Computed values

Within GGA-PBEsol, GeHfN2O [Cm] is found to have a polycrystalline transverse sound velocity of 1.894 km s⁻¹ and a Debye temperature (elastic) of 246.7 K.
Cs4TlICl4 [I4/m, #87] was studied in PET-OMat-S (machine-learned potential), where its polycrystalline transverse sound velocity equals 1.220 km s⁻¹ and its Debye temperature (elastic) equals 113.8 K.
Within GGA-PBEsol, NbCo5 [P-62m] is found to have a polycrystalline transverse sound velocity of 3.320 km s⁻¹ and a Debye temperature (elastic) of 493.6 K.
ScAsO4 [P21/c] was studied in GGA-PBEsol, where its polycrystalline transverse sound velocity equals 4.799 km s⁻¹ and its Debye temperature (elastic) equals 726.2 K.
Within GGA-PBEsol, Li2YLuSeS3 [Pm, #6] is found to have a polycrystalline transverse sound velocity of 2.606 km s⁻¹ and a Debye temperature (elastic) of 317.9 K.
Within PET-OMAD-S (machine-learned potential), Cu2AlInSe4 [I-4] is found to have a polycrystalline transverse sound velocity of 2.060 km s⁻¹ and a Debye temperature (elastic) of 243.4 K.
Within GGA-PBEsol, Al3PAs2 [P3m1] is found to have a polycrystalline transverse sound velocity of 3.551 km s⁻¹ and a Debye temperature (elastic) of 419.2 K.
In2AlGaS4 [P1, #1] was studied in GGA-PBEsol, where its polycrystalline transverse sound velocity equals 2.312 km s⁻¹ and its Debye temperature (elastic) equals 268.2 K.
Within GGA-PBEsol, NiFe2ZnN [P4/mmm, #123] is found to have a polycrystalline transverse sound velocity of 3.481 km s⁻¹ and a Debye temperature (elastic) of 531.0 K.
Ca2SnS3 [Immm, #71] was studied in GGA-PBEsol, where its polycrystalline transverse sound velocity equals 3.147 km s⁻¹ and its Debye temperature (elastic) equals 366.0 K.
BaAlGaTe4 [P-42m, #111] was studied in HISS, where its polycrystalline transverse sound velocity equals 1.698 km s⁻¹ and its Debye temperature (elastic) equals 171.0 K.
Within PET-MAD-S 1.6 (machine-learned potential), Cd2ZnSeTeS [Cc, #9] is found to have a polycrystalline transverse sound velocity of 1.844 km s⁻¹ and a Debye temperature (elastic) of 204.8 K.